According to r²SCAN, nickel arsenide (NiAs) (No. 36) has an electronic DOS in a window of about ±0.4 eV centered on the Fermi energy of 0.488 states/eV per atom.